First-principles data

ZrCo2Si2 in I4/mmm ((100) top surface, current along [010], single crystal with fully diffuse surfaces) was studied in r2SCAN + a Boltzmann size-effect model (remark: not checked against measurements; its bulk resistivity comes from a calculation that missed its lab check), where its resistivity at 295 K for a film thickness of 5 nm equals 31.6 uOhm cm, its resistivity at 295 K for a film thickness of 10 nm equals 24.6 uOhm cm and its resistivity at 295 K for a film thickness of 20 nm equals 20.7 uOhm cm.

the decomposition of the NH adsorbate to H and N adatoms on iridium (111) was studied in rev-vdW-DF2 (remark: not checked against measurements), where its ΔE of reaction with adsorbates at infinite separation equals 0.21 eV.